Simulation summary

(2×2) oxygen-covered Ru(0001) surface (¼ ML in threefold hcp sites), reaction [C4H9S]* + Ru(EtCp)2 → EtCp* + [C4H9S]Ru(EtCp) (Ru(EtCp)2 = bis(ethylcyclopentadienyl)ruthenium) at a full inhibitor layer of butanethiol (bound by BuSH → C4H9S* + ½ H2; 5.7 per nm²), 1.76 nm² cell by r2SCAN+rVV10 (remark: not checked against measurements; a surface atom is drawn up, over an unknown barrier; from a constrained structure, not a true saddle) → saddle-point energy relative to the isolated reactants 7.39 eV, transition-state energy relative to the adsorbed state 7.93 eV
a-HfO2 slab with 6.7 surface OH per nm², reaction O-H* + HfCl4 → O-HfCl3* + HCl at a full inhibitor layer of p-toluidine (bound by toluidine + OH* → C7H8N* + H2O; 4.2 per nm²), 1.19 nm² cell by r2SCAN+rVV10 (remark: not checked against measurements; an unconfirmed saddle; one patch of a glass that a learned potential made; other bonds change too) → saddle-point energy relative to the isolated reactants 1.34 eV, transition-state energy relative to the adsorbed state 1.73 eV, increase in TS energy caused by the inhibitor, relative to the uninhibited surface, each at its best site 2.99 eV
wurtzite CoO(0001) with 5.7 bridging OH per nm² (a model of cobalt's native oxide), reaction O-[C6H11]* + HfCl4 → O-HfCl3* + [C6H11]Cl* at a full inhibitor layer of 3-hexyne (bound by hexyne + H* → C6H11*; 2.8 per nm²), less one molecule per cell,, 1.40 nm² cell by rev-vdW-DF2//r2SCAN+rVV10 (remark: not checked against measurements; an unconfirmed saddle; this method nearly closes the oxide's gap) → saddle-point energy relative to the isolated reactants 0.09 eV, transition-state energy relative to the adsorbed state 2.68 eV
bare WC(0001), W-terminated, reaction Ru(tmm)(CO)3 → C7H5O3Ru* + H* (by C-H scission; Ru(tmm)(CO)3 = tricarbonyl(trimethylenemethane)ruthenium) at a full inhibitor layer of aniline (bound by aniline → C6H6N* + ½ H2; 3.4 per nm²), less one molecule per cell,, 0.88 nm² cell by r2SCAN+rVV10 (remark: not checked against measurements; the layer has a lower form) → saddle-point energy relative to the isolated reactants -1.38 eV, transition-state energy relative to the adsorbed state 0.37 eV, increase in TS energy caused by the inhibitor, relative to the uninhibited surface, each at its best site 4.30 eV, final-state energy with products adsorbed, relative to reactants at infinite separation -2.58 eV
bare Co(0001), reaction Ru(EtCp)(dmpd) → Ru(EtCp)* + dmpd* (Ru(EtCp)(dmpd) = (2,4-dimethylpentadienyl)(ethylcyclopentadienyl)ruthenium), 0.84 nm² cell by optB88-vdW//r2SCAN+rVV10 (remark: r2SCAN+rVV10 missed its lab check on barriers; crowded by its periodic images) → saddle-point energy relative to the isolated reactants -0.60 eV
native oxide of tungsten, modeled as amorphous WO3 with 4.1 OH per nm², reaction O-[C5H13O2Si]* + MoO2Cl2 → O-MoOCl2(O[C5H13O2Si])* at a full inhibitor layer of trimethoxy(propyl)silane (bound by Si(nPr)(OMe)3 + H* → SiC5H13O2* + CH4O; 2.0 per nm²), less one molecule per cell,, 1.46 nm² cell by rev-vdW-DF2//r2SCAN+rVV10 (remark: not checked against measurements; from a constrained structure, not a true saddle; one patch of a glass that a learned potential made) → saddle-point energy relative to the isolated reactants 1.06 eV, transition-state energy relative to the adsorbed state 1.79 eV
a-SiO2 slab with 4.1 surface OH per nm², reaction O-H* + RuCpEt(CO)2 → O-RuEt(CO)2* + CpH (RuCpEt(CO)2 = dicarbonyl(cyclopentadienyl)(ethyl)ruthenium) at a full inhibitor layer of bis(dimethylamino)dimethylsilane (bound by SiMe2(NMe2)2 + H* → SiC4H12N* + C2H7N; 2.1 per nm²), 1.45 nm² cell by rev-vdW-DF2//r2SCAN+rVV10 (remark: not checked against measurements; an unconfirmed saddle; one patch of a glass that a learned potential made; the slab has a lower form) → saddle-point energy relative to the isolated reactants 1.78 eV, transition-state energy relative to the adsorbed state 2.50 eV, increase in TS energy caused by the inhibitor, relative to the uninhibited surface, each at its best site 1.35 eV
clean (100)-oriented TiN surface, reaction Ru(cymene)(chd) → Ru(chd)* + cymene* (Ru(cymene)(chd) = (1,3-cyclohexadiene)(p-cymene)ruthenium) at a full inhibitor layer of acetylacetone (enol) (bound by Hacac → C5H7O2* + ½ H2; 3.4 per nm²), 1.78 nm² cell by rev-vdW-DF2//r2SCAN+rVV10 (remark: not checked against measurements; a structure isn't fully relaxed; a surface atom is drawn up, over an unknown barrier; the top may be a constrained point on the way into the layer) → saddle-point energy relative to the isolated reactants 7.03 eV, increase in TS energy caused by the inhibitor, relative to the uninhibited surface, each at its best site 7.01 eV